Crystal  Symmetry  Theory  Average DOS within approximately ±0.4 eV of the Fermi level [states/eV per atom]
tetragonal CGe₃  P4̄m2  RPBE  0.131